Calculated properties

crystal & case & theory & remark & result \\
\hline
polar o-Hf$_{0.5}$Zr$_{0.5}$O$_2$ with 6.25% of the cations replaced by Ga and 1.56% of the O sites left vacant as compensation & single-domain (001) epitaxial film at +1% in-plane biaxial strain, single Hf$_{15}$Zr$_{15}$Ga$_2$O$_{63}$ SQS, 1 ∥ long axis, 3 ∥ polarization defined relative to the fluorite phase & GGA-PBEsol & not checked against measurements & piezoelectric constant e33 -1.50 C/m²; piezoelectric constant e31 -2.03 C/m²; piezoelectric constant e32 -1.62 C/m²; piezoelectric constant e15 -0.39 C/m²; piezoelectric constant e24 0.83 C/m² \\
wurtzite Al0.67Sc0.33N with Y on 8.33% of the cation sites & stress-free, one quasi-random Al28Sc16Y4N48 cell, single domain & r²SCAN & not checked against measurements & piezoelectric constant e33 2.50 C/m²; piezoelectric constant e31 -0.70 C/m²; piezoelectric constant e15 -0.26 C/m²; piezoelectric constant e31,f of a clamped film -2.35 C/m² \\
wurtzite AlN with In on 16.7% of the cation sites, with the dopants filling adjacent basal planes in turn & stress-free, Al40In8N48 cell, single domain & LDA & not checked against measurements & piezoelectric constant e33 1.41 C/m²; piezoelectric constant e31 -0.61 C/m²; piezoelectric constant e15 -0.41 C/m²; piezoelectric constant e31,f of a clamped film -1.04 C/m² \\
gallium-doped wurtzite Al$_{0.83}$Sc$_{0.17}$N (8.33% of cation sites) & fully relaxed, single Al$_{36}$Sc$_8$Ga$_4$N$_{48}$ SQS, single domain & HSE06 & not checked against measurements & piezoelectric constant e33 1.88 C/m²; piezoelectric constant e31 -0.66 C/m²; piezoelectric constant e15 -0.29 C/m²; piezoelectric constant e31,f of a clamped film -1.46 C/m² \\
polar orthorhombic (Pca21) Hf0.5Zr0.5O2 with La on 12.5% of the cation sites, Si on 6.25% of the cation sites and compensating vacancies on 3.12% of the O sites & stress-free, one quasi-random Hf13Zr13La4Si2O62 cell, single domain, axis 1 the long one and 3 along the polarization as counted from fluorite & HSE06 & not checked against measurements; the polar phase is strongly distorted; functionals disagree widely & piezoelectric constant e33 0.56 C/m² \\
wurtzite-structure Al$_{0.75}$Sc$_{0.25}$N with 12.5% cation-site occupancy by titanium and 4.17% charge-compensating metal-site vacancies & fully relaxed, single Al$_{28}$Sc$_{12}$Ti$_6$N$_{48}$ SQS, single domain & r²SCAN & not checked against measurements; functionals disagree widely & piezoelectric constant e33 3.71 C/m² \\
AlN (wurtzite), Zn content 16.7% and Zr content 16.7% of cation sites & fully relaxed, single Al$_{32}$Zn$_8$Zr$_8$N$_{48}$ SQS, single domain & GGA-PBEsol & not checked against measurements & piezoelectric constant e33 2.22 C/m²; piezoelectric constant e31 -0.71 C/m²; piezoelectric constant e15 -0.34 C/m²; piezoelectric constant e31,f of a clamped film -1.83 C/m² \\
polar o-Hf$_{0.25}$Zr$_{0.75}$O$_2$ with 3.12% of the cations replaced by Sr and 1.56% of the O sites left vacant as compensation & fully relaxed, one Zr$_{24}$Hf$_7$SrO$_{63}$ special quasirandom structure (SQS), single-domain, x_1 along the long axis and x_3 along P, with P referenced to fluorite & HSE06 & not checked against measurements & piezoelectric constant e33 -1.30 C/m²; piezoelectric constant e31 -1.81 C/m²; piezoelectric constant e32 -1.74 C/m²; piezoelectric constant e15 -0.32 C/m²; piezoelectric constant e24 0.54 C/m² \\
AlN (wurtzite), Ca content 4.17% and Ge content 4.17% of cation sites & fully relaxed, single Al$_{44}$Ca$_2$Ge$_2$N$_{48}$ SQS, single domain & HSE06 & not checked against measurements & piezoelectric constant e33 1.49 C/m²; piezoelectric constant e31 -0.58 C/m²; piezoelectric constant e15 -0.34 C/m²; piezoelectric constant e31,f of a clamped film -1.04 C/m² \\
wurtzite AlN with Li on 12.5% of the cation sites and P on 12.5% of the cation sites & stress-free, one quasi-random Al36Li6P6N48 cell, single domain & GGA-PBEsol & not checked against measurements & piezoelectric constant e33 1.71 C/m²; piezoelectric constant e31 -0.66 C/m²; piezoelectric constant e15 -0.39 C/m²; piezoelectric constant e31,f of a clamped film -1.37 C/m² \\
polar orthorhombic (Pca21) Hf0.5Zr0.5O2 with Mg on 3.12% of the cation sites and compensating vacancies on 1.56% of the O sites & stress-free, one quasi-random Zr16Hf15MgO63 cell, single domain, axis 1 the long one and 3 along the polarization as counted from fluorite & r2SCAN+rVV10 & not checked against measurements & piezoelectric constant e33 -1.34 C/m²; piezoelectric constant e31 -1.42 C/m²; piezoelectric constant e32 -1.59 C/m²; piezoelectric constant e15 -0.22 C/m²; piezoelectric constant e24 0.68 C/m² \\
polar orthorhombic (Pca21) HfO2 with Mg on 3.12% of the cation sites and compensating vacancies on 1.56% of the O sites & (001) film at 0% biaxial strain, one quasi-random Hf31MgO63 cell, single domain, axis 1 the long one and 3 along the polarization as counted from fluorite & LDA & not checked against measurements & piezoelectric constant e33 -1.33 C/m²; piezoelectric constant e31 -1.12 C/m²; piezoelectric constant e32 -1.31 C/m²; piezoelectric constant e15 -0.15 C/m²; piezoelectric constant e24 0.69 C/m² \\
Nb-doped polar orthorhombic (Pca2_1) ZrO$_2$ with Nb on 12.5% of the cation sites and compensating vacancies on 3.12% of the cation sites & fully relaxed, one Zr$_{27}$Nb$_4$O$_{64}$ special quasirandom structure (SQS), single-domain, x_1 along the long axis and x_3 along P, with P referenced to fluorite & r²SCAN & not checked against measurements & piezoelectric constant e33 -1.86 C/m²; piezoelectric constant e31 -3.34 C/m²; piezoelectric constant e32 -2.59 C/m²; piezoelectric constant e15 -0.45 C/m²; piezoelectric constant e24 0.55 C/m² \\
yttrium-doped wurtzite AlN (8.33% of cation sites) & fully relaxed, single Al$_{44}$Y$_4$N$_{48}$ SQS, single domain & r2SCAN+rVV10 & not checked against measurements & piezoelectric constant e33 1.71 C/m²; piezoelectric constant e31 -0.66 C/m²; piezoelectric constant e15 -0.34 C/m²; piezoelectric constant e31,f of a clamped film -1.27 C/m² \\
AlN (wurtzite), B content 12.5% and La content 12.5% of cation sites & fully relaxed, single Al$_{36}$B$_6$La$_6$N$_{48}$ SQS, single domain & r2SCAN+rVV10 & not checked against measurements & piezoelectric constant e33 1.65 C/m²; piezoelectric constant e31 -0.13 C/m²; piezoelectric constant e15 -0.71 C/m²; piezoelectric constant e31,f of a clamped film -0.76 C/m² \\
polar orthorhombic (Pca21) ZrO2 with Al on 6.25% of the cation sites, compensating vacancies on 1.56% of the O sites and uncompensated vacancies on 3.12% of the O sites & stress-free, one quasi-random Zr30Al2O61 cell, single domain, axis 1 the long one and 3 along the polarization as counted from fluorite & LDA & not checked against measurements & piezoelectric constant e33 -1.32 C/m²; piezoelectric constant e31 -0.06 C/m²; piezoelectric constant e32 -1.20 C/m²; piezoelectric constant e15 0.03 C/m²; piezoelectric constant e24 1.09 C/m² \\